First-principles data

PBE0-D3(BJ)//ωB97X-D3(BJ) predicts that the gas-phase oxidative addition Ir(acac)(CO)2 + N2H4 → Ir(acac)(NH2)2(CO)2 (acac: acetylacetonate) (remark: the same calculation in ωB97M-V missed its lab check on activation energies; spin-contaminated) has a 298 K activation enthalpy for the singlet channel measured from the separated-reactant asymptote of 197.5 kJ/mol.

ωB97M-V//r2SCAN+rVV10 gives SiH3(NiPr2) adsorbed on bare α-quartz SiO2(0001) with siloxane-bridge termination (molecular adsorption, coverage 0.70 nm⁻²) (remark: not checked against measurements) an adsorption energy E_ads (negative = exothermic) of -0.51 eV.

RPBE//r2SCAN+rVV10 predicts that the ligand transfer F* + CCl4 → Cl* + CFCl3, which hands Cl to a top Zn atom (originally bonded to 4 F and 1 O) on fluorinated wurtzite ZnO (10-10) surface with an F coverage of 11.9 nm⁻² (1.34 nm² surface cell) (remark: not checked against measurements; the surface is metastable, as it has a lower form) has an initial-state adsorption energy E_ads (negative values indicate binding) of 0.45 eV, an energy of reaction from the isolated reactants to the adsorbed products, without desorption of 0.92 eV and a reaction energy with the surface in its lowest-energy configuration found, separated reactants to separated products of -0.59 eV.

ωB97M-V/C-PCM//B3LYP-D4 gives Ge–Si bond oxidation in Ge(GeH3)2(OH)-SiH3 (SiGe cluster model) by aqueous H2O2 (stepwise oxidation mechanism, 3 additional explicit waters, etchant concentration 1 mol/L) (remark: this method missed its lab check) a Gibbs free energy of association of the separated reactants into the reactant complex at 25 °C of 23.1 kJ/mol, a relative Gibbs free energy of TS1 (Si-O bond forming and 2 H transfers, 25 °C, separated reactants set to zero) of 89.3 kJ/mol, a Gibbs energy change on forming the intermediate (bond not yet broken) from the isolated reactants at 25 °C of 46.3 kJ/mol, a Gibbs energy of the second transition state relative to the separated reactants (Ge-O forms, Ge-Si breaks, O-O breaks and 2 H transfers, 25 °C) of 92.8 kJ/mol and a relative Gibbs energy of the post-reaction complex (25 °C, separated reactants as zero) of -425.1 kJ/mol.

CCSD(T)//ωB97X-D3(BJ) predicts that F⁻ production by DEA to gas-phase CHF2CF2CH2F with CHF2CFCH2F as the neutral fragment (parent molecule: 1,1,2,2,3-pentafluoropropane) (remark: not checked against measurements) has a thermochemical reaction threshold ΔE(0 K) of 1.72 eV.

GGA-PBEsol predicts that the band of the bend of OH bonded to two Zr (the highest in wavenumber of 4 such; one mode per cell) at the reacting site after the step O-H* + MoO2Cl2 → O-MoO2Cl* + HCl on hydroxylated m-ZrO2(-111) with 4.5 bridging OH/nm² (cell area 1.3 nm²) (remark: such values missed their lab check in r2SCAN+rVV10; the product may have lower forms) has a harmonic frequency of 852 cm-1.

PBEsol + Boltzmann transport with electron-phonon scattering gives Heusler Rh2CuSn (remark: the same calculation in r2SCAN missed its lab check) a resistivity due to electron-phonon scattering at 295 K of 4.76 micro-ohm cm and an EMFP at 295 K (ρλ product / phonon-limited resistivity) of 28.3 nm.

r²SCAN predicts that an O atom (bonded to 2 In, 1 Ga and 1 Zn; 2.99 Å from the defect) at interstitial H (charge +1; as a hydroxyl; nearest metals Ga at 2.4 Å, Ga at 2.5 Å, Zn at 2.7 Å, Ga at 3.0 Å and Ga at 3.1 Å) in amorphous InGaZnO4 (remark: not checked against measurements; a learned potential made the glass; without the cell's charged background, about 0.2 eV higher per unit of positive charge; with the core hole its sign may differ) has an O 1s BE shift (initial state only) vs. mean O BE of the defect-free film of 0.17 eV and an initial-state contribution to the O 1s binding energy shift, referenced to the same atom with no defect present of 0.10 eV.

PBEsol on HSE06 geometries predicts that interstitial H (charge -1; 1.2 Å into the monoclinic HfO2 from the interface; nearest its centre are H at 0.0 Å, Hf at 2.0 Å and Hf at 2.0 Å) in a stack of monoclinic HfO2(001) film on an amorphous SiO2 substrate (remark: atoms' shifts narrowly missed their lab check; one small model of the interface) has an initial-state ΔBE(O 1s) due to the defect (single atom, higher ΔBE of 2 site types 3.7 Å from defect center) of -0.27 eV, a defect-induced initial-state O 1s CLS of a single atom at 3.8 Å from the centre of the defect of -0.42 eV and a defect-induced initial-state O 1s CLS of a single atom at 3.9 Å from the centre of the defect of -0.42 eV.

ωB97X-D3(BJ) gives gaseous RhMe(CO)2⁻ (doublet, anion of: dicarbonyl(methyl)rhodium) a min. Hirshfeld spin on one CO ligand of 0.07 and a maximum Hirshfeld spin on an individual carbonyl ligand of 0.22.

ωB97M(2)//PBE0-D3(BJ) predicts that the gas-phase reaction Al(C2H5)2(acac) → Al(C2H5)(acac) + C2H5 (acac: acetylacetonate) (remark: not checked against measurements) has a molar enthalpy of reaction at 298 K of 316.9 kJ/mol.

HSE gives SrAu3In3 (space group Pmmn) (r2SCAN structure, axes a < b < c) a specific Sharvin conductance, (001) plane of 0.343 ×10¹⁵ S/m², a specific Sharvin conductance, (100) plane of 0.487 ×10¹⁵ S/m², a specific Sharvin conductance, (010) plane of 0.404 ×10¹⁵ S/m², a specific Sharvin conductance, (110) plane of 0.466 ×10¹⁵ S/m², a specific Sharvin conductance, (101) plane of 0.463 ×10¹⁵ S/m² and a specific Sharvin conductance, (011) plane of 0.380 ×10¹⁵ S/m².

r²SCAN gives Ba1 Cd1 (space group Pm-3m) (r²SCAN geometry) a mean Fermi velocity vF of 6.81 ×10⁵ m/s.

r²SCAN predicts that an O atom (bonded to 3 Ga; 3.87 Å from the defect) at an O vacancy (charge +2; the missing O was bonded to 3 Ga; nearest metals Ga at 2.0 Å, Ga at 2.1 Å, Ga at 2.5 Å, In at 3.0 Å and Ga at 3.3 Å) in amorphous ternary oxide containing indium and gallium in a mole ratio of 1 to 5 (remark: not checked against measurements; a learned potential made the glass; without the cell's charged background, about 0.2 eV higher per unit of positive charge; with the core hole its sign may differ) has an O 1s BE shift (initial state only) vs. mean O BE of the defect-free film of 0.76 eV and an initial-state contribution to the O 1s binding energy shift, referenced to the same atom with no defect present of 0.01 eV.

r2SCAN+rVV10 predicts that an orthorhombic (Pca2_1) Hf0.5Zr0.5O2(001) ferroelectric capacitor with Mo(110) electrodes at zero bias (8 cation planes thick, ordered alloy, bcc Mo strained to fit the film, abrupt single-domain model, polarization counted from cubic fluorite, with 1/2 O added for each outermost cation at its top interface, polarized toward the top interface, at the interface that the polarization points toward) (remark: not checked against measurements) has an areal density of Zr(film)–Mo(electrode) contacts of 13.9 per nm², a min. contact length (film Zr to electrode Mo) of 2.93 Å and a mean interfacial bond length between film Zr and electrode Mo of 3.31 Å.

HSE06-D3(BJ)//r2SCAN+rVV10 predicts that the reaction N-H* + HfCl4 → N-HfCl3* + HCl at a full inhibitor layer of hexafluoroacetylacetone (enol) (bound by Hhfac + NH2* → C5HO2F6* + NH3; 1.7 per nm²) on NH2/NH-terminated amorphous Si3N4 (4.3 NH2/nm², 4.3 NH/nm²) (1.16 nm² supercell) (remark: not checked against measurements; its edge-sharing tetrahedra may be unusually reactive; one patch of a glass that a learned potential made; the slab has a lower form) has a ΔETS (vs. separated reactants) of 0.93 eV, a transition-state energy relative to the adsorbed state of 1.76 eV, a change in transition-state energy due to the inhibitor (inhibited − uninhibited, most favorable site on each) of 2.42 eV, a reaction energy from the separated reactants to the adsorbed products of 0.61 eV and an E(separated products) − E(separated reactants) of 0.16 eV.

PBEsol on r2SCAN geometries predicts that a substitutional ruthenium impurity in iridium (space group Fm-3m) (remark: not checked against measurements) has a heat of solution of Ru from bulk ruthenium of -0.20 eV.

r²SCAN gives wurtzite GaN with Be on 2.08% of the cation sites and O on 2.08% of the anion sites (stress-free, one quasi-random Ga47BeN47O cell) (remark: not checked against measurements) an electromechanical coupling coefficient k_t² of 1.5 %.

ωB97M-V/C-PCM//B3LYP-D4 with no outer waters gives the aqueous equilibrium [Hg(H2O)6]²⁺ + NH2OH ⇌ [Hg(NH2OH)(H2O)5]²⁺ + H2O (ligand, in any protonation state: hydroxylamine) (remark: the same calculation in ωB97M-V/SMD missed its lab check) a log10 K_assoc at T = 25 °C of 6.0.

ωB97M-V without VV10//ωB97X-D3(BJ) predicts that gaseous Mo(MeCp)(CO)2(NO) (name: dicarbonyl(methylcyclopentadienyl)(nitrosyl)molybdenum) has a total dipole moment of 3.96 D.

rev-vdW-DF2 on r2SCAN+rVV10 geometries gives one Xe atom on free-standing graphene with a ten-atom hole (two fused rings) whose 8 rim atoms each carry one H (remark: r2SCAN+rVV10 missed its lab check on the few such cases measured) an E(physisorbed system) − E(clean surface) − E(free adsorbate) of -0.163 eV.

GGA-PBEsol gives Lu-doped m-ZrO2 (P21/c), 6.25 cat% Lu, with 1.56% compensating O vacancies (film constrained in plane to the (001) net of the polar phase, biaxially strained by +2%, own lowest-energy orientation, alloy modeled by one Zr30Lu2O63 SQS) (remark: not checked against measurements) a ⟨ε^S⟩, static relative permittivity of 20.1, an εzz(0) at fixed strain, z along the film normal, long and twofold axes perpendicular to z of 22.6, a mean electronic dielectric constant of 5.20, a smallest principal static relative permittivity, strain-clamped of 17.1, an intermediate principal value of the clamped static dielectric tensor of 20.5 and a highest principal static relative permittivity at constant strain of 22.6.

HSE06 + Boltzmann transport with a constant mean free path gives LuNi4B (space group P6/mmm) (r2SCAN structure) (remark: not checked against measurements) a transverse orbital magnetoresistance Δρ/ρ at Bλ = 100 T nm (averaged over three axes) of 2.2 %, a transverse orbital magnetoresistance Δρ/ρ at Bλ = 1000 T nm (averaged over three axes) of 46 %, an orbital magnetoresistance with field parallel to current (average of three axes, B times mean free path = 100 T nm) of 1.1 % and an orbital magnetoresistance with field parallel to current (average of three axes, B times mean free path = 1000 T nm) of 21 %.

LDA on r2SCAN+rVV10 geometries predicts that an unsupported (-111) nanosheet comprising 6 cationic layers of m-HfO2 (P21/c) (bare, defects per 44 Å²: 2 Nd on Hf and 1 V_O, dopant position: cation layer 1 (surface)) (remark: the same calculation in r2SCAN+rVV10 missed its lab check) has a segregation energy from the film's middle (negative if favorable) of -1.407 eV per Nd.